Calculations on AlCr8Si3B8 (space group Immm, No. 71) with PBEsol yield a formation energy of -0.50 eV per atom.
Calculations on HgTl2S2 (space group P-1, No. 2) with r2SCAN yield a formation energy of -0.33 eV per atom.
With r2SCAN, we obtain for Nb2Ti (space group Fmmm, No. 69) a formation energy of 0.02 eV per atom.
With r2SCAN, we obtain for ZrMgH4 (space group R-3m, No. 166) a formation energy of -0.44 eV per atom.
With r2SCAN, we obtain for Mg2AgLuS4 (space group Cmmm, No. 65) a formation energy of -1.54 eV per atom.
Calculations on BeSiP2 (space group I-42d, No. 122) with r2SCANh yield a formation energy of -0.47 eV per atom.
Calculations on NaAsN2 (space group I-42d, No. 122) with r2SCAN+rVV10 yield a formation energy of -0.16 eV per atom.
With r2SCAN+U, we obtain for V4Ti2O9 (space group P-3c1, No. 165) a formation energy of -2.79 eV per atom.
With PBEsol, we obtain for Zn2CdAu (space group Cmcm, No. 63) a formation energy of -0.12 eV per atom.
Calculations on CoTlTe2 (space group P-3m1, No. 164) with r2SCAN yield a formation energy of -0.17 eV per atom.
Calculations on Hf2LuB2N2 (space group R-3m, No. 166) with optB86b-vdW yield a formation energy of -1.56 eV per atom.
Calculations on Ga4Sb3As (space group I-42m, No. 121) with r2SCAN yield a formation energy of -0.28 eV per atom.
Calculations on half-Heusler FeTaSb with r2SCAN yield a formation energy of -0.19 eV per atom.
Calculations on Mo3Zn2O8 (space group P63mc, No. 186) with r2SCAN+U yield a formation energy of -1.85 eV per atom.
With r2SCAN, we obtain for zircon-type lutetium orthovanadate a formation energy of -3.25 eV per atom.
Calculations on α-magnesium sesquicarbide with r2SCAN+rVV10 yield a formation energy of 0.06 eV per atom. In the lab, Mg2C3 (Pnnm) shows a formation enthalpy of 79.5 kJ/mol (298 K).
With r2SCAN+rVV10, we obtain for CdHgAs2P2 (space group C222, No. 21) a formation energy of -0.05 eV per atom.
Calculations on VAg3Se4 (space group P-43m, No. 215) with r2SCAN yield a formation energy of -0.39 eV per atom.
With r2SCAN, we obtain for Mo4RhCr3Cu6O24 (space group P1, No. 1) a formation energy of -1.58 eV per atom.
Calculations on InSc4Ge3O4 (space group P-4m2, No. 115) with r2SCAN yield a formation energy of -2.22 eV per atom.
With r2SCAN+rVV10, we obtain for NbTiYNaO6 (space group P21, No. 4) a formation energy of -3.22 eV per atom.
Calculations on Co3P (space group Pnma) with r2SCAN yield a formation energy of -0.17 eV per atom.
With r2SCAN, we obtain for Sn2Cs4Br3Cl9 (space group Cmm2, No. 35) a formation energy of -1.71 eV per atom.
Calculations on AlC2P (space group I-42d) with r2SCAN yield a formation energy of -0.14 eV per atom.
Calculations on RuSc6Se2 (space group P-62m, No. 189) with PBEsol yield a formation energy of -0.89 eV per atom.
With r2SCAN+U, we obtain for CuNaF2 (space group R-3m, No. 166) a formation energy of -2.12 eV per atom.
Calculations on ZnCdPrKS4 (space group P3m1, No. 156) with r2SCAN yield a formation energy of -1.46 eV per atom.
Calculations on HgAsP (space group P41212, No. 92) with r2SCAN+rVV10 yield a formation energy of 0.04 eV per atom.
With r2SCAN0, we obtain for yttrium tungstate (space group Pba2, No. 32) a formation energy of -2.80 eV per atom. Experiment gives Y2W3O12 (Pbcn) a formation enthalpy of -4740 kJ/mol.
Calculations on GeSb4SiO13B2 (space group P1, No. 1) with HSE06 yield a formation energy of -1.81 eV per atom.
With r2SCAN, we obtain for GaOsWLi (space group F-43m, No. 216) a formation energy of -0.19 eV per atom.
Calculations on Sn2MgO5 (space group Cmcm, No. 63) with HSE06 yield a formation energy of -1.93 eV per atom.